Cs2Cu2MnCl6 in C2/m / r²SCAN+U+rVV10 / electron density of states mass: 0.38 m_e / effective density of conduction states at 300 K: 5.8e+18 per cm³ / distance to the next conduction band of its spin: 0.91 eV / hole mass: 3.3 m_e / hole density of states mass: 4.7 m_e / effective density of valence states at 300 K: 2.5e+20 per cm³
Li2MnCl6 in P21/c, No. 14 / r²SCAN+U / electron density of states mass: 5.1 m_e / effective density of conduction states at 300 K: 2.9e+20 per cm³ / distance to the next conduction band of its spin: 0.00 eV / distance to the conduction bottom of the other spin: 1.80 eV / hole mass: 13 m_e / hole density of states mass: 12 m_e
C7H8N2O2 in P-1, No. 2 / r²SCAN+rVV10 / electron density of states mass: 8.2 m_e / effective density of conduction states at 300 K: 5.9e+20 per cm³ / distance to the next conduction band: 0.08 eV / hole mass: 4.0 m_e / hole density of states mass: 5.0 m_e / effective density of valence states at 300 K: 2.8e+20 per cm³
RbAgTiF6 in P312 / DFT (r2SCAN) / electron density of states mass: 18 m_e / effective density of conduction states at 300 K: 1.8e+21 per cm³ / distance to the next conduction band: 0.05 eV / hole mass: 39 m_e / hole density of states mass: 33 m_e / effective density of valence states at 300 K: 4.8e+21 per cm³